Crystal, System, Theory, Remark, Result
amorphous InZnO_x (In/Zn = 1/1), "H atom (neighbours Zn at 1.82 Å (which has 4 O), Zn at 1.82 Å (4 O); nearest O at 2.35 and 2.65 Å) at interstitial H (charge 0; as H on metal; nearest metals Zn at 1.8 Å, Zn at 1.8 Å, Zn at 2.9 Å, Zn at 3.1 Å and In at 3.6 Å)", r²SCAN, a learned potential made the glass; this form is never the stable one in HSE06, atomic s spin population ρs in the PAW sphere 0.188 electrons
amorphous InGaZnO4, "In atom (neighbours O at 2.04, 2.04, 2.12 and 2.13 Å; nearest metal Zn at 3.08 Å; 2.44 Å from the defect) at an O vacancy (charge +1; the missing O was bonded to 2 In, 1 Ga and 1 Zn; nearest metals Zn at 2.2 Å, In at 2.2 Å, In at 2.4 Å, Ga at 2.8 Å and Zn at 3.2 Å)", HSE06 on r2SCAN geometries, a learned potential made the glass; it may ionize in a larger cell; this form is never the stable one in HSE06, atomic s spin population ρs in the PAW sphere 0.012 electrons; p component of the local spin magnetization in the PAW sphere 0.007 electrons; on-site d spin population (PAW sphere) 0.004 electrons